DFT results

Mo(110) with 0.9 Cl per nm² on its terrace, etch step *Mo + *Cl → MoCl(g) (the Mo is an adatom, and takes Cl from the terrace), 1.12 nm² cell by RPBE//r2SCAN+rVV10 (remark: not checked against measurements) → reaction energy (to the adsorbed products, before desorption) 0.53 eV
bare Ru(0001) slab, reaction Ti(NMe2)4 → C8H23N4Ti* + H* (by C-H scission; Ti(NMe2)4 = tetrakis(dimethylamido)titanium) at a full inhibitor layer of acetic acid (bound by AcOH → C2H3O2* + ½ H2; 7.6 per nm²), less one molecule per cell,, 1.57 nm² cell by optB88-vdW//r2SCAN+rVV10 (remark: not checked against measurements; a product has no bond to the surface, and might desorb) → reaction energy (from the separated reactants to the adsorbed products) 0.05 eV